Computed values

According to r2SCAN, Ca4CuAg3 [Pmm2] has an Im ε_inter at ħω = 0.5 eV of 37, an Im ε_inter at ħω = 0.75 eV of 44, an Im ε_inter at ħω = 1 eV of 24, an Im ε_inter at ħω = 1.25 eV of 16, an Im ε_inter at ħω = 1.5 eV of 13 and an Im ε_inter at ħω = 2 eV of 9.6.
According to r2SCAN+U+rVV10, TiCl3 [P-1] has a 45 component of the elastic stiffness tensor in Voigt notation of -0.1 GPa, a 46 component of the elastic stiffness tensor in Voigt notation of -1.2 GPa and a 56 component of the elastic stiffness tensor in Voigt notation of 0.0 GPa.